Sr5Bi2OSe (space group P4/mmm) by DFT-HSE06 → volume per atom 32.1 Å^3/atom
ZrTa3O6 (space group R-3) by DFT-PBEsol → volume per atom 13.8 Å^3/atom
TaNbAu8Ag2 (space group P4/mmm), +1.5% uniaxial strain along [001] by WC → DOS within ~0.4 eV of EF 0.470 states/eV per atom
Ta6Sn2As (space group P-62m) by DFT-PBEsol → bulk elastic modulus 185 GPa
Ti5Al (space group Cmmm), -0.8% biaxial strain in the (001) plane by DFT-PBEsol → volume per atom 16.2 Å^3/atom
Sc4PtNi2Al (space group R-3m) by DFT-r2SCAN → volume per atom 17.2 Å^3/atom
MnZnF4 (space group P-1) by PBEsol+U (remark: not the ground state) → maximum local spin moment 4.690 μ_B
BaP2O4H4 (space group Ccce), -0.5% uniaxial strain along [001] by BLYP+D3(BJ) (remark: doubtful: it relaxed to a cell whose proportions differ from the given one's by over 8%) → directionally averaged hole effective mass (harmonic mean) 1.351 mₑ, strain energy Es 0.064 meV/atom, uniaxial stress (+ tensile, − compressive) -0.329 GPa
Mn2C (space group I4/mcm) by MACE-MPA-0 (machine-learned potential) → volume per atom 8.2 Å^3/atom
CdZrO3 (space group R-3c) by DFT-HSE06 → theoretical minimum direct band gap 4.073 eV
Ba2NbMoO6 (space group Fm-3m), at 10 GPa by DFT-PBEsol (remark: not the ground state; doubtful: a reported test of magnetic order or of stability may not show what is said of it) → magnetic moment 0.02 μB per atom
Ti7W5 (space group Cmmm), -3% biaxial strain in the (001) plane by DFT-r2SCAN → distance from Ti to its farthest first-shell neighbor 3.357 angstrom, strain component in the direction normal to (001) 3.060 %
Pd5NiGe4 (space group Pm), +1.5% uniaxial strain along [100], other dimensions held by DFT-HSE06 → theoretical electronic band gap 0.00 eV
Pd3Ni5 (space group P4/mmm) by BEEF-vdW → volume per atom 12.9 Å^3/atom
Ba2CoAu (space group R3m) by DFT-r2SCAN → magnetic moment 0.37 μB per atom
Sb2Ga2S5Se (space group C2) by SCAN → volume per atom 25.5 Å^3/atom